BaLaPd2As2 (P-3m1) was studied in hybrid DFT (HSE06), where its density of states within about 0.4 eV of the Fermi energy equals 0.250 states/eV per atom.

Within DFT (PBEsol), the point defect Ni_Pd in Ca2Pd2Cu (C2/m, no. 12) (1 out of 12) (remark: doubtful: it relaxed to a cell whose proportions differ from the given one's by over 8%) is found to have a density of states within about 0.4 eV of the Fermi energy of 0.385 states/eV per atom.

Within SCAN+rVV10, the point defect Pt_Pd in Pd2P (Fm-3m, no. 225) (1 out of 16) is found to have a density of states within about 0.4 eV of the Fermi energy of 0.644 states/eV per atom.

The neutral point defect Nb_Si in Nb4C2SiSn (P-6m2, no. 187) (simulation box of 32 atoms) was studied in DFT (r2SCAN), where its density of states within about 0.4 eV of the Fermi energy equals 0.487 states/eV per atom.